Computed values

anatase-type ZrO2 / DFT (PBEsol) (remark: doubtful: it includes the strain energy of another functional's geometry) / enthalpy of formation: -3.49 eV atom⁻¹ [observed: ZrO2 (monoclinic, P21/c): formation enthalpy = -258.5 kcal/mol, or -3.737 eV/atom (298 K)]
lautite (CuAsS) (Pnma), (010) facet, slab thickness = 7.5 Å / RPBE / workfunction: 4.89 eV
ordered Sr0.5Ca0.5AlO3 (P4/mmm), neutral aluminum monovacancy, 30-atom simulation cell / r2SCAN+D3(BJ) (remark: doubtful) / electronic density of states near the Fermi level (within about 0.4 eV): 0.360 states/eV per atom
(110) β-GaN surface, slab thickness = 4.8 Å / DFT (PBE) / electron affinity: 4.06 eV [observed: GaN (P63mc): electron affinity = 4.1 eV]
Mg3H2Cl4, (100) film, about 7 Å thick (on the ordered crystal's own axes), with Br for the outermost Cl / DFT (PBE) / electron affinity: 3.02 eV
(010) ordered TaW0.5Mo0.5N2 surface (Cm), slab thickness = 4.6 Å / DFT (PBEsol) / nearest-neighbor distance averaged over all atoms: 1.986 Å / geometric slab thickness excluding atomic radii: 3.462 Å / shortest interatomic contact: 1.927 Å
MoRe3S3Se2Te3 (Cm) / r2SCAN+D3(BJ)-ATM (remark: doubtful: it includes the strain energy of another functional's geometry) / mixing energy relative to Mo4S3Se2Te3 and Re4S3Se2Te3 in the Cm structure: 8.666 meV atom⁻¹
(111) cuprite-type Ag2O surface, slab thickness = 5.4 Å / HSE06+D3(BJ) / calculated Eg: 1.63 eV [observed: bulk Ag2O (Pn-3m): band gap = 1.2 eV (approximate value)]